Computed values

hybrid DFT (HSE06) run on Mo3 Nb5 (space group P4/mmm), at 3 gigapascals finished: density of states within about 0.2 eV of the Fermi energy = 0.692 states/eV per atom
DFT-PBEsol run on Ag1 Sb3 (space group P4/mmm), in the AgIn3 lattice finished: density of states within about 0.2 eV of the Fermi energy = 0.516 states/eV per atom, average Fermi velocity = 8.810 10⁵ m/s, polarization-averaged intraband plasma energy = 8.493 eV, Drude ħω_p (ab-plane component) = 9.111 eV, intraband plasma energy for polarisation parallel to the c axis = 7.097 eV, ρ × λ (directional average) = 7.685 10⁻¹⁶ Ω m²